Calculations on a free-standing (010) film of 6 cation layers cut from monoclinic (P21/c) Hf0.5Zr0.5O2 (Hf and Zr in alternate planes, with 1 × (3 O replaced by 2 N) on each face per 27 Å² cell) with HSE06 on r²SCAN+rVV10 geometries (remark: not checked against measurements; the k-mesh can miss a band edge) yield an ionization energy (IE) on the side with the higher vacuum energy of 7.85 eV, an ionization energy of the surface with the lower vacuum level of 5.58 eV, an electron affinity of the surface with the higher vacuum level of 4.76 eV, an EA (lower-vacuum-level face) of 2.49 eV and a calculated VBM–CBM gap (counting any surface states) of 3.1 eV.